rhombohedral C2BiSbO6 (space group No. 160) was studied in optPBE-vdW (remark: doubtful: the cell and its end members may not have kept one structure), where its formation energy referenced to the R-3m phases of CBiO3 and CSbO3 equals 0.504 meV per atom.